Calculated properties

Compound & Symmetry & Method & ΔE$_{mix}$ vs. I41/amd SnO$_2$ and I41/amd GeO$_2$ [meV per atom] \\
\hline
ordered Sn$_{0.5}$Ge$_{0.5}$O$_2$ & F222 & revTPSS & 44.71 \\